reaction 2 Co(CH2CHCH2)(CO)3(g) + SiH2Cl2(g) → Co2Si(s) + C2H4(g) + 2 C2H2(g) + 6 CO(g) + H2(g) + 2 HCl(g) by RPBE//rev-vdW-DF2 (remark: this method missed its lab check, putting depositions too far uphill) -> electronic reaction energy 8.79 eV, reaction free energy with each gas at 1 bar (200 °C) 1.99 eV, reaction free energy with each gas at 1 bar (300 °C) 0.74 eV, reaction free energy with each gas at 1 bar (400 °C) -0.51 eV
the reaction PtF6(g) + 5/2 SiH2Cl2(g) → PtSi(s) + 3/2 SiF4(g) + 5 HCl(g) by rev-vdW-DF2 (remark: this method missed its lab check, putting depositions too far uphill) -> electronic reaction energy -13.83 eV, reaction free energy with each gas at 1 bar (200 °C) -15.51 eV, reaction free energy with each gas at 1 bar (300 °C) -15.85 eV, reaction free energy with each gas at 1 bar (400 °C) -16.19 eV
reaction Rh(CH2CHCH2)3(g) + 3/2 CH3OH(g) → Rh(s) + 3/2 HCHO(g) + 9/2 C2H2(g) + 9/2 H2(g) by r2SCAN+rVV10//rev-vdW-DF2 (remark: this method missed its lab check, putting depositions too far uphill) -> electronic reaction energy 12.60 eV, reaction free energy with each gas at 1 bar (200 °C) 5.76 eV, reaction free energy with each gas at 1 bar (300 °C) 4.62 eV, reaction free energy with each gas at 1 bar (400 °C) 3.46 eV
reaction Ir(cod)Cp(g) + 7/6 HCHO(g) → Ir(s) + 17/6 CpH(g) + 7/6 H2O(g), cod: 1,5-cyclooctadiene by optB88-vdW//rev-vdW-DF2 (remark: this method missed its lab check, putting depositions too far uphill) -> electronic reaction energy -0.04 eV, reaction free energy with each gas at 1 bar (200 °C) -1.77 eV, reaction free energy with each gas at 1 bar (300 °C) -2.10 eV, reaction free energy with each gas at 1 bar (400 °C) -2.43 eV
reaction Rh(CH2CHCH2)3(g) + AlCl3(g) + 3 H2(g) → RhAl(s) + 3 CH3CHCH2(g) + 3 HCl(g) by rev-vdW-DF2 (remark: this method missed its lab check, putting depositions too far uphill) -> electronic reaction energy -1.08 eV, reaction free energy with each gas at 1 bar (200 °C) -2.01 eV, reaction free energy with each gas at 1 bar (300 °C) -2.25 eV, reaction free energy with each gas at 1 bar (400 °C) -2.49 eV
reaction 6 AlH3(N(CH3)3)(g) + 1/2 [ScBr3]2(g) → Al3Sc(s) + 3 AlBr(g) + 6 N(CH3)3(g) + 9 H2(g) by rev-vdW-DF2 (remark: this method missed its lab check, putting depositions too far uphill) -> electronic reaction energy 4.67 eV, reaction free energy with each gas at 1 bar (200 °C) -2.64 eV, reaction free energy with each gas at 1 bar (300 °C) -4.06 eV, reaction free energy with each gas at 1 bar (400 °C) -5.48 eV
reaction MoO2Cl2(g) + 4 BH3(g) → Mo(s) + 2 BH2Cl(g) + 2 BH2OH(g) + H2(g) by optB88-vdW//rev-vdW-DF2 (remark: this method missed its lab check, putting depositions too far uphill) -> electronic reaction energy -3.97 eV, reaction free energy with each gas at 1 bar (200 °C) -3.71 eV, reaction free energy with each gas at 1 bar (300 °C) -3.71 eV, reaction free energy with each gas at 1 bar (400 °C) -3.70 eV
reaction Ru(chd)(CO)3(g) + 3 [AlH(CH3)2]2(g) → RuAl6(s) + chd(g) + 3 CO(g) + 6 CH3(g) + 6 CH4(g), chd: 1,3-cyclohexadiene by rev-vdW-DF2 (remark: this method missed its lab check, putting depositions too far uphill) -> electronic reaction energy 9.23 eV, reaction free energy with each gas at 1 bar (200 °C) 1.55 eV, reaction free energy with each gas at 1 bar (300 °C) 0.04 eV, reaction free energy with each gas at 1 bar (400 °C) -1.43 eV